When an O atom (bonded to 2 Si at 1.61 Å with an angle of 145°; 3.5 Å from the defect's centre; 5.0 Å into the amorphous SiO2 from the interface) at an O vacancy (charge 0; 3.4 Å into the amorphous SiO2 from the interface) in a stack of SiO2 on (110)-oriented Si is calculated with HSE06 ΔSCF (remark: atoms' shifts narrowly missed their lab check; one small model of the interface), the ΔEB(O 1s) relative to the same atom in the defect-free system is -0.10 eV. We ran G0W0 from r2SCAN + r2SCAN relaxation energies on the point defect Ta_Be in α-BeO (remark: not converged with the cell's size; spin-orbit coupling matters here, and is left out; less sure for a partly filled d or f shell; a charge may not be stable; an unsure finite-size correction; the host's gap may be too narrow; not checked against measurements) and found that its ε(3-/4-) − Ev is 10.34 eV. We ran scalar-relativistic r2SCAN on a single gas-phase pair of neutral Mo and Pt atoms (lowest-energy state found, separate α and β spatial orbitals) and found that its net unpaired electron count at an internuclear distance of 0.35 Å is 2, its net unpaired electron count at an internuclear distance of 0.4 Å is 2, its net unpaired electron count at an internuclear distance of 0.45 Å is 2, its net unpaired electron count at an internuclear distance of 0.5 Å is 4, its net unpaired electron count at an internuclear distance of 0.6 Å is 4 and its net unpaired electron count at an internuclear distance of 0.7 Å is 4. When an N atom (bonded to 1 H at 1.02 Å and 3 Si at 1.79 to 1.90 Å; 3.5 Å from the defect's centre; 3.2 Å into the amorphous Si3N4 from the interface at the metal face (0001) of Al0.25Ga0.75N) at an N vacancy (charge -1; 3.4 Å into the amorphous Si3N4 from the interface at the metal face (0001) of Al0.25Ga0.75N) in a stack of Si3N4 on the polar faces of Al0.25Ga0.75N is calculated with PBEsol ΔSCF on HSE06 geometries (remark: atoms' shifts narrowly missed their lab check; one small model of the interface; includes this model's interface dipole), the N 1s binding energy shift referenced to the average in the interior of defect-free Al0.25Ga0.75N is 1.80 eV, the N 1s initial-state shift with respect to the average binding energy in the interior of the Al0.25Ga0.75N without the defect is 0.94 eV and the final-state shift ΔE_fin(N 1s) relative to the defect-free Al0.25Ga0.75N interior mean is 0.86 eV. When Si-Si bond cleavage in Si(SiH3)F2-SiH3 (a cluster model of silicon) by HF in aqueous solution (microsolvated by 3 extra waters, 1 mol/L etchant, associative route) is calculated with LC-ωPBE-D3(BJ)/SMD//B3LYP-D4 (remark: this method missed its lab check; the change with temperature is unreliable), the log10 of the reaction rate per bond in 1/s from the Eyring equation at 80 °C with 1 M etchant is -1.5. When randomly placed Zr atoms on Si sites in ZrSi2 [#63] (c = 5.9/100 per lattice site, or 9% relative to Si sites only, static ions, directional average) is calculated with PBEsol + Kubo-Greenwood (remark: not checked against measurements; the lattice partly rebuilt itself on relaxing), the residual resistivity ρ0 is 185 μΩ·cm and the concentration-normalised residual resistivity of the defects is 31 μΩ cm per % of sites. We ran r²SCAN on an O atom (bonded to 4 Zn at 1.94 to 2.05 Å) in amorphous InGaZnO4 of low density (4.75 g/cm³) (defect-free, quenched sample 4) (remark: such values missed their lab check; a learned potential made the glass) and found that its NQCC C_Q for ¹⁷O is -2.43 MHz and its quadrupolar asymmetry is 0.15. We ran rev-vdW-DF2//r2SCAN+rVV10 on InCl3 on clean Si(100)-p(2×2) with buckled dimers (coverage 0.85 per nm², reacted: split into In (on Si) and 3 × Cl (on Si), 3 In-Cl bonds opened) (remark: the same calculation in r2SCAN+rVV10 missed its lab check; counts from the monomer, though the vapour can be largely dimers; other products may be lower) and found that its adsorption energy of the reacted state relative to the gas-phase molecule (negative if exothermic) is -4.56 eV.